Computed values

| crystal | symmetry | theory | result |
|---|---|---|---|
| Ag2AlTi2S6 | C2/m | r²SCAN shifted to the HSE06 gap | calculated onset above band gap 0.13 eV; onset of direct absorption at 10 per μm 2.05 eV; efficiency of an ideal solar cell 0.5 μm thick by direct absorption 28.8 % |
| Y6CrO12 | R-3 | r²SCAN shifted to the HSE06 gap | calculated onset above band gap 0.08 eV; onset of direct absorption at 10 per μm 1.97 eV; direct absorption at 589 nm 19 per μm; efficiency of an ideal solar cell 0.5 μm thick by direct absorption 23.1 % |
| BaSn$_2$O$_3$ | Imma | r²SCAN shifted to the HSE06 gap | calculated onset above band gap 0.18 eV; onset of direct absorption at 10 per μm 2.70 eV; direct absorption at 589 nm 6.9 per μm; efficiency of an ideal solar cell 0.5 μm thick by direct absorption 26.9 % |
| AgCd$_2$GaTe$_4$ | I-42m | r²SCAN+rVV10 shifted to the HSE06 gap | calculated onset above band gap 0.10 eV; onset of direct absorption at 10 per μm 2.46 eV; direct absorption at 589 nm 5.6 per μm; efficiency of an ideal solar cell 0.5 μm thick by direct absorption 29.6 % |